Simulation summary

| Formula | Space group | Case | Theory | Remark | Result |
|---|---|---|---|---|---|
| ZnCdTe2 | P-4m2 | - | DFT-PBEsol | - | theoretical direct gap Eg,dir 0.858 eV |
| ZnPbSSe | P3m1 | same cell size and shape as CdZnSSe | DFT-PBE | - | theoretical direct gap Eg,dir 1.245 eV |
| Sn4AuPd6Ag | C2/m | -1% (001) biaxial strain | DFT-PBEsol | - | atomic volume 16.8 A^3/atom |
| BaCaTi2O6 | P4/mmm | +2.25% shear strain between [110] and [001] | DFT-r2SCAN | - | theoretical direct gap Eg,dir 2.513 eV |
| Pb2SbVO6 | Amm2 | uniaxially strained by +2% along [010], zero transverse strain | LAK | doubtful: the cells may be in different spin or electronic states, so their differences needn't come from the stated change | total magnetic moment per atom 0.15 μB/atom |
| NiInSb2 | P-4m2 | - | SevenNet-l3i5 (machine-learned potential) | - | lowest Γ-point phonon frequency excluding acoustic modes (imaginary reported as negative) 30.13 cm^-1 |
| GeSiO4 | P-421m | - | mBJ | - | theoretical band-gap energy 4.36 eV |
| Hf4CN3 | I4/mmm | external pressure of 4 GPa | DFT-r2SCAN | - | lattice parameter along the a axis 4.517 Å; lattice constant c 9.067 Å; mass density 13.79 g/cm^3; nearest-neighbor distance averaged over all atoms 2.244 Å; minimum first-shell coordination distance d_min of Hf 2.219 Å; maximum distance from Hf to its first-shell neighbors 2.314 Å |
| BaCa3O4 | C2/m | - | HSE06@PBE | - | theoretical band-gap energy 4.73 eV |
| InSc2YN4 | I-4m2 | +0.75% (001) biaxial strain | DFT-r2SCAN | doubtful | ⟨ε∞⟩ 8.908; directionally averaged long-wavelength refractive index 2.985 |
| anti-Ruddlesden–Popper Ba4As2O | I4/mmm | - | MACE-MPA-0 (machine-learned potential) | - | ΔHf -1.52 eV per atom |
| PdNi2GeSi2 | P4mm | at 4 GPa | DFT-PBE | - | electronic DOS in a window of about ±0.4 eV centered on the Fermi energy 0.289 states/eV per atom |